{"compound": "rearranged fluorinated (0001) surface of hexagonal La2O3, with F, after O → 2 F exchange at 5.0 O per nm²", "system": "reaction O(surface) + 2 HF(g) → 2 F(surface) + H2O(g), A = 1.20 nm² per surface cell", "method": "r2SCAN+rVV10", "remark": "not checked against measurements", "average ΔE of reaction over the coverage range from zero to the present coverage [eV]": -2.49, "average reaction energy from 3.3 per nm² to this coverage [eV]": -2.59}
{"compound": "(10-10) face of β-Si3N4 (4.5 NH2 + 4.5 NH per nm²) after adsorption of 0.8 HF per nm²", "system": "reaction HF(g) → HF(surface, split or whole), A = 1.32 nm² per surface cell", "method": "RPBE//r2SCAN+rVV10", "remark": "not checked against measurements", "average ΔE of reaction over the coverage range from zero to the present coverage [eV]": -1.31}
{"compound": "InP(110) + 2.7 I/nm² (adsorbed on the bare surface)", "system": "reaction 1/2 I2(g) → I(surface), A = 1.47 nm² per surface cell", "method": "r2SCAN+rVV10", "remark": "this method missed its lab check on metals; a rebuilt layer, which a real surface needn't reach", "average ΔE of reaction over the coverage range from zero to the present coverage [eV]": -1.45, "average reaction energy from 1.4 per nm² to this coverage [eV]": -1.70}
{"compound": "GaAs(110) + 4.4 F/nm² (adsorbed on the bare surface)", "system": "reaction F(g) → F(surface), A = 1.35 nm² per surface cell", "method": "rev-vdW-DF2//r2SCAN+rVV10", "remark": "r2SCAN+rVV10 missed its lab check on metals; a rebuilt layer, which a real surface needn't reach", "average ΔE of reaction over the coverage range from zero to the present coverage [eV]": -4.51}
{"compound": "GaN(10-10) + 8.1 H/nm² (adsorbed on the bare surface)", "system": "reaction H(g) → H(surface), A = 0.99 nm² per surface cell", "method": "r2SCAN+rVV10", "remark": "not checked against measurements", "average ΔE of reaction over the coverage range from zero to the present coverage [eV]": -3.32}
{"compound": "rearranged form of fluorinated α-Al2O3(1-102), with terminal F and bridging F, after replacing 4.9 O per nm² by 2 F each", "system": "reaction O(surface) + F2(g) → 2 F(surface) + 1/2 O2(g), A = 1.22 nm² per surface cell", "method": "RPBE//r2SCAN+rVV10", "remark": "not checked against measurements; a rebuilt layer, which a real surface needn't reach", "average ΔE of reaction over the coverage range from zero to the present coverage [eV]": -4.19}
{"compound": "tetragonal SrTiO3(001) with a SrO top layer, originally bare, after O-to-Br substitution of 5.0 O per nm² at 2 Br per replaced O", "system": "reaction O(surface) + Br2(g) → 2 Br(surface) + 1/2 O2(g), A = 1.21 nm² per surface cell", "method": "RPBE//r2SCAN+rVV10", "remark": "not checked against measurements; a rebuilt layer, which a real surface needn't reach", "average ΔE of reaction over the coverage range from zero to the present coverage [eV]": -0.69}
{"compound": "F-covered Ag(111) at a coverage of 13.9 F atoms/nm², starting from the clean surface", "system": "reaction F(g) → F(surface), A = 0.86 nm² per surface cell", "method": "r2SCAN+rVV10", "remark": "this method missed its lab check; a rebuilt layer, which a real surface needn't reach", "average ΔE of reaction over the coverage range from zero to the present coverage [eV]": -3.41}